- freestanding nanosheet of polar Pmn2_1-phase HfO<sub>2</sub> with (110) faces and 5 cation layers, indexed in a 3.4 × 5.1 × 3.8 Å basis, double-sided replacement of oxygen with NH, 2 per side per 47 Å² cell: one-shot HSE06 on r²SCAN+rVV10 orbitals and geometries (remark: not checked against measurements; sensitive to the arrangement of H; the k-mesh can miss a band edge) ionisation energy (mean of both faces) 6.39 eV, electron affinity (mean of both faces) 1.42 eV, computed band gap (counting any surface states) 4.97 eV
- a free-standing (110) film of 8 cation layers cut from polar orthorhombic (Pca21) ZrO2, polar axis c, with 3 × (O replaced by NH) on each face per 37 Å² cell: one-shot HSE06 on r²SCAN+rVV10 orbitals and geometries (remark: this method missed its lab check; sensitive to the arrangement of H; the k-mesh can miss a band edge) ionisation energy (from the bulk band edge, face with the higher vacuum level) 6.80 eV, ionisation energy (from the bulk band edge, face with the lower vacuum level) 6.34 eV
- vacuum-separated Hf<sub>0.5</sub>Zr<sub>0.5</sub>O<sub>2</sub> (100) slab containing 16 cation planes and constructed from the tetragonal structure (space group P42/nmc), pristine surface, alternating planes of hafnium and zirconium, indexed using lattice parameters 3.6, 3.6 and 5.2 Å: one-shot HSE06 on r²SCAN+rVV10 orbitals and geometries (remark: this method missed its lab check; the k-mesh can miss a band edge) ionisation energy (from the bulk band edge, mean of both faces) 6.90 eV
- I41/amd TiO<sub>2</sub> (anatase) as a freestanding (101) slab 4 cation layers thick, 2×1 supercell, 4 HF adsorbed on each surface per 39 Å² cell: r²SCAN+rVV10 (remark: not checked against measurements; some molecules are loosely bound and turn easily; sensitive to the arrangement of H; the k-mesh can miss a band edge) ionisation energy (face with the higher vacuum level) 8.85 eV, ionisation energy (face with the lower vacuum level) 8.38 eV, electron affinity (face with the higher vacuum level) 6.03 eV, electron affinity (face with the lower vacuum level) 5.57 eV, computed band gap (counting any surface states) 2.81 eV
- a free-standing (001) film of 6 cation layers cut from polar orthorhombic (Pca21) HfO2, polar axis c, 1×2 cell, with 2 × (OH⁻ added on the positive face and H⁺ added on the negative face), doped with 1 Al for Hf and 1 F for O per 52 Å² cell, dopants in the middle layers: r²SCAN+rVV10 (remark: not checked against measurements; sensitive to the arrangement of H; the k-mesh can miss a band edge) ionisation energy (polarization's positive face) 6.96 eV, ionisation energy (polarization's negative face) 5.85 eV, electron affinity (polarization's positive face) 2.75 eV, electron affinity (polarization's negative face) 1.64 eV, computed band gap (counting any surface states) 4.20 eV
- 10-cation-layer free-standing (11-20) slab of hexagonal wurtzite GaN (P63mc), each surface carrying 3 added H<sub>2</sub>O per 29 Å²: one-shot HSE06 on r²SCAN+rVV10 orbitals and geometries (remark: this method missed its lab check; some molecules are loosely bound and turn easily; sensitive to the arrangement of H; the k-mesh can miss a band edge) ionisation energy (from the bulk band edge, face with the higher vacuum level) 6.42 eV, ionisation energy (from the bulk band edge, face with the lower vacuum level) 6.32 eV
- 6-cation-layer rutile (P42/mnm) GeO<sub>2</sub>(100) slab in vacuum, clean surface: HSE06 on r²SCAN+rVV10 geometries (remark: not checked against measurements; the k-mesh can miss a band edge) ionisation energy (mean of both faces) 9.68 eV, electron affinity (mean of both faces) 5.66 eV, computed band gap (counting any surface states) 4.03 eV
- a free-standing (100) film of 2 cation layers cut from cubic (fluorite, Fm-3m) CeO2, bare: HSE06 on r²SCAN+rVV10 geometries (remark: this method missed its lab check; it may have no barrier to the lower form; only metastable; the k-mesh can miss a band edge) ionisation energy (from the bulk band edge, face with the higher vacuum level) 7.27 eV, ionisation energy (from the bulk band edge, face with the lower vacuum level) 7.22 eV
- free-standing α-PbO<sub>2</sub>-type (Pbcn) SnO<sub>2</sub>(110) slab with 6 cation layers, hkl relative to a 4.7 Å × 5.7 Å × 5.2 Å cell, unpassivated: one-shot HSE06 on r²SCAN+rVV10 orbitals and geometries (remark: this method missed its lab check; the k-mesh can miss a band edge) ionisation energy (from the bulk band edge, mean of both faces) 8.77 eV